Simulation summary

With HISS, we obtain for Al5Ga3P5As3 (Cm, #8) a calculated widest gap near the Fermi level of 2.357 eV and a calculated gap between filled and empty levels of 2.357 eV. Calculations on a (110) slab of copper oxide Cu2O3 (Fdd2, #43) (7.5 Å thick film) with CHGNet 0.3.0 (machine-learned potential) yield a surface energy of 1.8 J/m2. With sX-LDA, we obtain for a sheet of Sb4S2SeTe3 (Cm, #8) (1-layer) an electron effective mass of 0.14 m_e. With HSE12, we obtain for a (101) slab of La-Ag-In compound La5AgIn4 (P4/mmm, #123) (10.9 Å thick film) a calculated band gap of 0.0 eV.